Calculated properties

Q: What does r2SCAN+U+rVV10 give for W2NI8 in P-1?
A: The Bader volume averaged over W sites is 15.1 Å³, the Bader volume averaged over N sites is 14.7 Å³ and the Bader volume averaged over I sites is 41.6 Å³.

Task: estimate the r²SCAN result for AgAl7 in Fmmm.
Answer: mean atomic volume 16.2 Å³/atom

Q: What does r²SCAN give for GdCu5 in P6/mmm?
A: The mean net atomic charge of Gd from Bader analysis is 1.58 e and the mean net atomic charge of Cu from Bader analysis is -0.32 e.

Q: What does r²SCAN give for AlIn2Pt9 in P4/mmm?
A: The ρλ along the worst axis is 16.1 ×10⁻¹⁶ Ω m².